First-principles data

- ScGe2TaO8 (I-4m2), neutral H interstitial, 24-atom cell: LDA (remark: doubtful: differences from other cells or methods may come from unequal k-meshes, smearings or other settings) maximum local spin moment 0.509 Bohr magnetons
- VOF2 (vanadium(IV) oxyfluoride) (No. 44): rev-vdW-DF2 maximum local spin moment 1.027 Bohr magnetons
- Ni2PdFeMn2 (No. 99), (110) facet, 7.7-Å-thick slab: HSE06 maximum local spin moment 4.407 Bohr magnetons
- high-pressure Ama2 lithium tetrahydridoborate, neutral Li vacancy defect (v_{Li}), periodic cell with 48 atoms: DD-PBE0 maximum local spin moment 0.076 Bohr magnetons
- MoCs3O3F3 (No. 146), Cl atom occupying an O lattice site (Cl_{O}), 1 of 9 replaced: PBEsol (remark: doubtful: differences from other cells or methods may come from unequal k-meshes, smearings or other settings) maximum local spin moment 0.474 Bohr magnetons
- V3S4 (C2/m), (010) surface, 6.4 Å film: HSE06 (remark: not the ground state) maximum local spin moment 2.444 Bohr magnetons
- Rb3Mn2Br7 (I4/mmm), (100) surface, 7.9 Å film: PBEsol (remark: not the ground state) maximum local spin moment 4.475 Bohr magnetons
- Eu2H3Br (No. 164): PBEsol maximum local spin moment 6.621 Bohr magnetons
- ZnVO3 (P-1), (001) surface, 19.9 Å film: PBEsol maximum local spin moment 0.816 Bohr magnetons
- BaNiF4 (barium nickel tetrafluoride) (No. 36), (010) facet, 21.6-Å-thick slab: r²SCAN maximum local spin moment 1.770 Bohr magnetons
- SiN2 (No. 205), B atom occupying a N lattice site (B_{N}), 1 of 16 replaced: PBEsol (remark: doubtful: two programs disagree under PBEsol) maximum local spin moment 0.193 Bohr magnetons
- TiV2MoO10 (P4), neutral O vacancy (next to 1 Mo and 1 V), 28-atom cell: TM (remark: doubtful: differences from other cells or methods may come from unequal k-meshes, smearings or other settings) maximum local spin moment 0.809 Bohr magnetons